* PbSn$_{3}$Te$_{4}$ [Pm$\bar{3}$m]: r²SCAN+rVV10 energy of formation -0.33 eV/atom
* L21 UAu$_{2}$In, (110) slab, UAu$_{2}$In-terminated, with UAu$_{2}$In beneath: r2SCAN tensile surface stress averaged over directions 1.7 N/m
* β-SiB$_{3}$, In substituting for Si, 8h site at (0, 0.15, 0.0): r²SCAN with HSE06 band edges unpaired electrons (charge +1) 0.00, unpaired electrons (charge 0) 1, unpaired electrons (charge -1) 0.00
* Al$_{2}$CS [I$\bar{4}$2d], (110) slab, Al-terminated, with CS beneath: r2SCAN filled surface states above valence top 0.65 eV, tensile surface stress averaged over directions 0.0 N/m
* tetragonal perovskite SrHfO$_{3}$, neutral Sr vacancy, Sr-rich limit: r2SCAN unrelaxed formation energy 10.61 eV, change of net moment 2 μB
* beta-Ba$_{3}$Y(BO$_{3}$)$_{3}$, (10$\bar{1}$1) slab, terminated by half a layer of YO$_{2}$, with 2 O beneath, from the bulk band edges: r2SCAN ionization energy 6.07 eV
* ZnGa$_{2}$SiAs$_{4}$ [I$\bar{4}$2m], antisite Ga on the Zn sublattice: HSE06 transition level above valence band (+1/0) 1.68 eV, transition level below conduction band (+1/0) 0.00 eV
* Ba$_{2}$CaWO$_{6}$ [I4/m], La substituting for Ba: HSE06 (remark: further charges may be stable) transition level above valence band (+1/0) 4.00 eV, transition level below conduction band (+1/0) 0.33 eV
* SbO$_{2}$F [Cc], Si substituting for Sb, in equilibrium with the competing phases the host would decompose into: r²SCAN with HSE06 band edges formation energy with Fermi level in mid gap 2.71 eV
* Hf$_{2}$NbIn [P4/mmm], (100) slab, terminated by half a layer of Hf, with NbIn beneath: r2SCAN work function 3.39 eV
* triclinic CaMnP₂O₇ (calcium manganese diphosphate) [P1̄, triclinic], (100)-oriented surface, O termination above O, from the bulk band edges: r²SCAN+U ionization energy 7.33 eV
* ScVO$_{4}$ [Cmcm], Cl substituting for O, 8f site at (0, 0.24, 0.04): r²SCAN with HSE06 band edges (remark: further charges may be stable) zero phonon line (hole capture at charge 0) 3.27 eV, relaxation energy (hole capture at charge 0) 1.07 eV, mean phonon energy (hole capture at charge 0) 77 meV, lower bound on the Huang Rhys factor (hole capture at charge 0) 14.0, classical barrier to nonradiative capture (hole capture at charge 0) 1.12 eV, emission peak if radiative (hole capture at charge 0) 2.19 eV